DFT results

DFT-PBEsol predicts that the band of the wag of NH2 bonded to Hf (one mode per cell) at the reacting site after the step O-HfBr3* + NH3 → O-HfBr2(NH2)* + HBr (earlier: HfBr4 binds at O-H and loses Br as HBr) on alpha-cristobalite SiO2 (101) surface carrying 4.9 × 10¹⁴ single silanols/cm² (1.6 nm² cell) (remark: such values missed their lab check in r2SCAN+rVV10; another conformer than in r2SCAN+rVV10; the product may have lower forms; less sure, as it couples to atoms that were held) has a harmonic wavenumber of 528 cm⁻¹.

r²SCAN+rVV10 gives the band of the bend of SiH bonded to two Cl and Si (the higher in wavenumber of 2 such; one mode per cell) at the reacting site after the step SiHCl3(g) → SiHCl2* + Cl* (at the two atoms of one dimer (bare Si and bare Si)) on (2×1) Si(001) with Cl termination everywhere else (2.4 nm² cell) (remark: the product may have lower forms) a harmonic wavenumber of 795 cm⁻¹.

r²SCAN+rVV10 predicts that the band of the skeletal bend at CH bonded to two C and two Mo (one mode per cell) at the reacting site after the step Pt(MeCp)Me3 → Pt(MeCp)Me2* + Me* on pristine Mo(110) slab (1.1 nm² cell) (remark: such values missed their lab check in r2SCAN+rVV10; other bonds also changed, which the equation doesn't show; the product may have lower forms) has a harmonic wavenumber of 636 cm⁻¹.